Computed values

With PBEsol+DMFT, we obtain for MgNiPtZn (space group F-43m, No. 216) (constrained to the MgIrPtZn lattice) a largest long-lived d-shell local moment in the paramagnetic state of 0.118 μB, a largest equal-time local magnetic moment of any d shell of 0.899 μB and a quasiparticle mass renormalization of 1.308.
With PBEsol+DMFT, we obtain for LaCoIn5 (space group P4/mmm) a largest long-lived d-shell local moment in the paramagnetic state of 0.158 μB, a largest equal-time local magnetic moment of any d shell of 1.414 μB and a quasiparticle mass renormalization of 1.203.
With PBEsol+DMFT, we obtain for TaNi2 (space group Fd-3m) a largest long-lived d-shell local moment in the paramagnetic state of 0.101 μB, a largest equal-time local magnetic moment of any d shell of 1.060 μB and a quasiparticle mass renormalization of 1.202.
With PBEsol+DMFT, we obtain for Nb6RhNi (space group Pm-3, No. 200) a largest long-lived d-shell local moment in the paramagnetic state of 0.120 μB, a largest equal-time local magnetic moment of any d shell of 1.739 μB and a quasiparticle mass renormalization of 1.210.
With PBEsol+DMFT, we obtain for C11b Cr2Al (space group I4/mmm, No. 139) a largest long-lived d-shell local moment in the paramagnetic state of 0.267 μB, a largest equal-time local magnetic moment of any d shell of 1.949 μB and a quasiparticle mass renormalization of 1.328.
With PBEsol+DMFT, we obtain for ZrTiSnS6 (space group Cm, No. 8) a largest long-lived d-shell local moment in the paramagnetic state of 0.031 μB and a largest equal-time local magnetic moment of any d shell of 1.422 μB.
With PBEsol+DMFT, we obtain for WRu (space group Pmma, No. 51) a largest long-lived d-shell local moment in the paramagnetic state of 0.078 μB, a largest equal-time local magnetic moment of any d shell of 1.519 μB and a quasiparticle mass renormalization of 1.072.
With PBEsol+DMFT, we obtain for TiVGe (space group I4/mmm, No. 139) a largest long-lived d-shell local moment in the paramagnetic state of 0.183 μB, a largest equal-time local magnetic moment of any d shell of 1.851 μB and a quasiparticle mass renormalization of 1.245.
Calculations on TiMn3Au8 (space group Immm, No. 71) with PBEsol+DMFT yield a largest long-lived d-shell local moment in the paramagnetic state of 3.926 μB and a largest equal-time local magnetic moment of any d shell of 4.011 μB.
With PBEsol+DMFT, we obtain for ErCoZn (space group Imma, No. 74) a largest long-lived d-shell local moment in the paramagnetic state of 0.224 μB, a largest equal-time local magnetic moment of any d shell of 1.437 μB and a quasiparticle mass renormalization of 1.294.
Calculations on Ti3RuCu4 (space group P4/mmm) with PBEsol+DMFT yield a largest long-lived d-shell local moment in the paramagnetic state of 0.304 μB, a largest equal-time local magnetic moment of any d shell of 1.688 μB and a quasiparticle mass renormalization of 1.264.
With PBEsol+DMFT, we obtain for W3VCN (space group Imm2, No. 44) ((010)-plane biaxial strain: +3%) a largest long-lived d-shell local moment in the paramagnetic state of 0.192 μB, a largest equal-time local magnetic moment of any d shell of 1.819 μB and a quasiparticle mass renormalization of 1.132.
Calculations on Hf2Nb2Zn (space group I4/mmm, No. 139) with PBEsol+DMFT yield a largest long-lived d-shell local moment in the paramagnetic state of 0.125 μB, a largest equal-time local magnetic moment of any d shell of 1.736 μB and a quasiparticle mass renormalization of 1.050.
With PBEsol+DMFT, we obtain for Cs2MoF5 (space group P4/mmm, No. 123) (remark: not the ground state) a largest long-lived d-shell local moment in the paramagnetic state of 2.854 μB and a largest equal-time local magnetic moment of any d shell of 2.949 μB.
With PBEsol+DMFT, we obtain for AgMnInS3 (space group P1, No. 1) ((001)-plane biaxial strain: -1%) a largest long-lived d-shell local moment in the paramagnetic state of 4.702 μB and a largest equal-time local magnetic moment of any d shell of 4.734 μB.
With PBEsol+DMFT, we obtain for hexagonal vanadium disilicide a largest long-lived d-shell local moment in the paramagnetic state of 0.225 μB, a largest equal-time local magnetic moment of any d shell of 1.831 μB and a quasiparticle mass renormalization of 1.217.
Calculations on CoNiSi2 (space group Pmc2_1, No. 26) with PBEsol+DMFT yield a largest long-lived d-shell local moment in the paramagnetic state of 0.099 μB, a largest equal-time local magnetic moment of any d shell of 1.317 μB and a quasiparticle mass renormalization of 1.214.
With PBEsol+DMFT, we obtain for Pd2AgSn (space group P4/mmm) (on the lattice of Au2AgSn) a largest long-lived d-shell local moment in the paramagnetic state of 0.017 μB, a largest equal-time local magnetic moment of any d shell of 0.636 μB and a quasiparticle mass renormalization of 1.017.
Calculations on RhNiIn2 (space group Fm-3m, No. 225) with PBEsol+DMFT yield a largest long-lived d-shell local moment in the paramagnetic state of 0.104 μB, a largest equal-time local magnetic moment of any d shell of 1.105 μB and a quasiparticle mass renormalization of 1.254.
With PBEsol+DMFT, we obtain for FePdPt2 (space group P4/mmm) (+1.5% uniaxial strain along [110]) a largest long-lived d-shell local moment in the paramagnetic state of 2.937 μB and a largest equal-time local magnetic moment of any d shell of 3.068 μB.
Calculations on HfMo2N (space group P4/nmm, No. 129) with PBEsol+DMFT yield a largest long-lived d-shell local moment in the paramagnetic state of 0.105 μB, a largest equal-time local magnetic moment of any d shell of 1.746 μB and a quasiparticle mass renormalization of 1.090.
With PBEsol+DMFT, we obtain for HfCoCuAl (space group Pmm2) a largest long-lived d-shell local moment in the paramagnetic state of 0.254 μB and a largest equal-time local magnetic moment of any d shell of 1.436 μB.
Calculations on Fe2CoSn (space group F-43m) with PBEsol+DMFT yield a largest long-lived d-shell local moment in the paramagnetic state of 2.561 μB and a largest equal-time local magnetic moment of any d shell of 2.757 μB.
Calculations on Sc2NiPtSb2 (space group P-4m2, No. 115) with PBEsol+DMFT yield a largest long-lived d-shell local moment in the paramagnetic state of 0.000 μB, a largest equal-time local magnetic moment of any d shell of 0.958 μB and a quasiparticle mass renormalization of 1.046.
With PBEsol+DMFT, we obtain for Ca2AgCuS4 (space group C2/m, No. 12) a largest long-lived d-shell local moment in the paramagnetic state of 0.019 μB, a largest equal-time local magnetic moment of any d shell of 0.556 μB and a quasiparticle mass renormalization of 1.007.
Calculations on NbPtZn (space group P-6m2, No. 187) with PBEsol+DMFT yield a largest long-lived d-shell local moment in the paramagnetic state of 0.080 μB, a largest equal-time local magnetic moment of any d shell of 1.761 μB and a quasiparticle mass renormalization of 1.090.
Calculations on TaWV2S8 (space group Pmm2, No. 25) ((010)-plane biaxial strain: +0.8%) with PBEsol+DMFT yield a largest long-lived d-shell local moment in the paramagnetic state of 0.828 μB, a largest equal-time local magnetic moment of any d shell of 1.927 μB and a quasiparticle mass renormalization of 1.558.
Calculations on VSn2Se4Te2 (space group C2/m, No. 12) (constrained to the VPt2Se4Te2 lattice) with PBEsol+DMFT yield a largest long-lived d-shell local moment in the paramagnetic state of 1.939 μB, a largest equal-time local magnetic moment of any d shell of 2.490 μB and a quasiparticle mass renormalization of 2.769.
Calculations on Au3Pd2In (space group P-6m2, No. 187) (constrained to the Au3Ag2In lattice) with PBEsol+DMFT yield a largest long-lived d-shell local moment in the paramagnetic state of 0.012 μB, a largest equal-time local magnetic moment of any d shell of 0.635 μB and a quasiparticle mass renormalization of 1.016.
Calculations on Ag4TiSe4 (space group I-42m, No. 121) with PBEsol+DMFT yield a largest long-lived d-shell local moment in the paramagnetic state of 0.000 μB and a largest equal-time local magnetic moment of any d shell of 1.544 μB.
Calculations on Pd2Ag3 (space group R-3m) with PBEsol+DMFT yield a largest long-lived d-shell local moment in the paramagnetic state of 0.015 μB, a largest equal-time local magnetic moment of any d shell of 0.596 μB and a quasiparticle mass renormalization of 1.031.
Calculations on Sr2Cr3As2O2 (space group I-4m2, No. 119) with PBEsol+DMFT yield a largest long-lived d-shell local moment in the paramagnetic state of 3.664 μB and a largest equal-time local magnetic moment of any d shell of 3.855 μB.